HSE06 ΔSCF on r2SCAN+rVV10 geometries run on bare GaN(10-10), N atom (in C6H18HfN3; bonded to 2 C and Hf, and to Ga of the surface; one of 2 alike) of the adsorbed product of the step Hf(NMe2)4 → Hf(NMe2)3* + NMe2*, coverage 1.01 per nm² (remark: not checked against measurements; the product may have lower forms) finished: core-level N 1s binding-energy shift (relative to N bonded to 2 C and Hf in gaseous Hf(NMe2)4) = 1.01 eV
r2SCAN ΔSCF on r2SCAN+rVV10 geometries run on OH-terminated α-cristobalite SiO2(101) bearing 4.9 single Si–OH groups per square nanometer, N atom (in C9H22N3, which has no bond to the surface; bonded to 3 C) of reacted N,N'-diisopropyl-N'',N''-dimethylguanidine (turned into C9H22N3 (with H from the slab, with no bond to the surface)), surface coverage 0.61 nm⁻² (remark: not checked against measurements; other products may be lower) finished: core-level N 1s binding-energy shift (relative to N bonded to 3 C in gaseous Hguan) = 1.35 eV, initial-state part of the N 1s shift (relative to N bonded to 3 C in gaseous Hguan) = 2.07 eV, final-state (screening) part of the N 1s shift (relative to N bonded to 3 C in gaseous Hguan) = -0.72 eV
r2SCAN ΔSCF on HSE06 geometries run on slab of GaN with Si3N4-covered polar faces, N atom (bonded to 2 Si at 1.69 Å with an angle of 131°; 4.8 Å from the defect's centre; 1.6 Å into the amorphous Si3N4 from the interface at the N face (000-1) of GaN) at an N vacancy (charge -1; 5.5 Å into the amorphous Si3N4 from the interface at the Ga face (0001) of GaN) in a stack (remark: atoms' shifts narrowly missed their lab check; one small model of the interface; includes a wider rearrangement of the stack; atoms move off their sites; a bond of the stack has broken) finished: core-level N 1s binding-energy shift (relative to the same atom without the defect) = -0.15 eV
HSE06 ΔSCF on r2SCAN+rVV10 geometries run on bare monoclinic HfO2(-111), N atom (in C4H10N; bonded to H and C, and to Hf of the surface) of reacted SiH2(NHtBu)2 (split into C4H12NSi (on Hf and O) and C4H10N (on Hf)), coverage 0.76 per nm² (remark: not checked against measurements; other products may be lower) finished: core-level N 1s binding-energy shift (relative to N bonded to H, C and Si in gaseous SiH2(NHtBu)2) = -1.40 eV
PBEsol ΔSCF on r2SCAN geometries run on β-silicon nitride [P63/m, No. 176], complex of substitutional Ge on the Si site and substitutional O on the N site (Ge(Si)–O(N)), charge +1, on the N site with 3 Si at 1.73 Å, atom: N with 2 Si at 1.73 to 1.74 Å and 1 Ge at 1.79 Å, 1.8 Å from the defect (remark: such values missed their lab check) finished: core-level N 1s binding-energy shift (relative to the same site in the perfect crystal) = 0.76 eV, core-level N 1s binding-energy shift (relative to the mean over N's sites in the perfect crystal) = 0.85 eV
RPBE ΔSCF on r2SCAN+rVV10 geometries run on pristine ruthenium (0001) substrate, N atom (bonded to 3 C, and to Ru of the surface) of intact adsorbed NEt3, surface coverage 0.99 nm⁻² (remark: not checked against measurements) finished: core-level N 1s binding-energy shift (relative to N bonded to 3 C in gaseous NEt3, after adding the adsorbate-free surface's work function) = 0.61 eV
RPBE ΔSCF on r2SCAN+rVV10 geometries run on pristine iridium (111) substrate, N atom (bonded to 3 C, and to Ir of the surface) of intact adsorbed NMe3, surface coverage 0.98 nm⁻² (remark: not checked against measurements) finished: core-level N 1s binding-energy shift (relative to N bonded to 3 C in gaseous NMe3, after adding the adsorbate-free surface's work function) = 0.68 eV
PBEsol ΔSCF on r2SCAN geometries run on diamond cubic silicon [Fd-3m, No. 227], complex of substitutional C and substitutional N (C(Si)–N(Si)), charge -1, atom: N with 3 Si at 1.83 Å, part of the defect (remark: such values missed their lab check; one k-point can split like atoms by about 0.3 eV) finished: core-level N 1s binding-energy shift (relative to N on Si's site at charge -1) = 0.21 eV
HSE06 ΔSCF on r2SCAN+rVV10 geometries run on amorphous Al2O3 with 7.2 OH groups/nm², N atom (in C8H25MoN4; bonded to 2 C and Mo; one of 2 alike) of reacted Mo(NMe2)4 (turned into C8H25MoN4 (with H from the slab, on O)), surface coverage 0.90 nm⁻² (remark: not checked against measurements; one small patch, and a learned potential made the glass; the surface is metastable, as it has a lower form; other products may be lower) finished: core-level N 1s binding-energy shift (relative to N bonded to 2 C and Mo in gaseous Mo(NMe2)4) = 0.84 eV
PBEsol ΔSCF on r2SCAN geometries run on 2H-aluminum nitride, substitutional Ru on the Al site (Ru(Al)), charge +1, atom: N with 3 Al at 1.91 to 1.92 Å and 1 Ru at 1.95 Å, 1.9 Å from the defect (remark: such values missed their lab check) finished: core-level N 1s binding-energy shift (relative to the perfect crystal) = 1.00 eV